Computed values

When SiH2CH3 adsorbed on Si-terminated tetragonal WSi2(112) precovered with 18.5 W per nm² (1.24 nm² cell) is calculated with RPBE//rev-vdW-DF2 (remark: the same calculation in rev-vdW-DF2 missed its lab check on clean surfaces; an adsorbed state may be short-lived; the layer is metastable), the formation energy relative to CH$_4$(g), SiH$_4$(g) and H$_2$(g) is -2.11 eV. When MoBr adsorbed on Si-terminated hexagonal MoSi2(10-11) is calculated with r2SCAN+rVV10//rev-vdW-DF2 (remark: the same calculation in rev-vdW-DF2 missed its lab check), the ΔE$_f$ (vs. Mo(s), HBr(g), H$_2$(g)) is -1.33 eV. When substitutional nitrogen (N_O) near the interface in an amorphous HfO$_2$-on-InGaZn$_4$O$_7$ stack, both layers amorphous (0.8 Å into the amorphous InGaZn4O7 from interface 2, at a site bonded to 1 Hf + 1 In + 2 Zn, Fermi level at the VBM of amorphous InGaZn4O7, against N2 molecules and O2 molecules) is calculated with r²SCAN (remark: one site in one model; includes a wider rearrangement of the stack; not checked against measurements), the E$_f$ (q = +5) is -0.87 eV and the E$_f$ (q = +1) is 3.47 eV. When the OH adsorbate on the Al/Ru-terminated RuAl(110) facet is calculated with rev-vdW-DF2 (remark: this method missed its lab check), the formation energy relative to H$_2$O(g) and H$_2$(g) is -0.80 eV. We ran optB88-vdW//rev-vdW-DF2 on CHCHCCH(O)CH$_2$CH$_2$CCH on Rh(100) (remark: the same calculation in rev-vdW-DF2 missed its lab check) and found that its formation energy relative to CH$_4$(g), H$_2$O(g) and H$_2$(g) is 6.23 eV. We ran HSE06 on H interstitial near the Si(001) interface with HfO$_2$ (0.1 Å into the amorphous HfO2 from interface 2, the lower (001) face of Si against HfO2, bonded to 2 Si at charge +1, bonded to 1 Si at charge -1, Fermi level at the VBM of Si, against H2 molecules) (remark: one site in one model; its rebonding leaves an atom further out short of a bond; not checked against measurements) and found that its E$_f$ (q = 0) is 0.96 eV. We ran HISS on a missing Si atom close to the Al$_2$O$_3$/Si(001) heterointerface (4.6 Å into the Si from interface 2, the lower (001) face of Si against Al2O3, at a site bonded to 4 Si, Fermi level at the VBM of Si, against Si) (remark: one site in one model; a nearby site is lower; a lower state of another sort isn't counted; not converged with the cell's size; not checked against measurements) and found that its E$_f$ (q = -2) is 6.42 eV. We ran DD-PBE0 on the N dopant at the O site of amorphous In-Zn-O with cation ratio In:Zn = 5:1 (relative to half a molecule each of N$_2$ and O$_2$, electron chemical potential at the CBM, O site originally bonded to In at 2.04, 2.07 and 2.11 Å) (remark: a learned potential made the glass; not checked against measurements, and a related check on crystals missed; one site in one model; includes a lasting rearrangement of the glass) and found that its E$_f$ (q = -1) is 4.54 eV.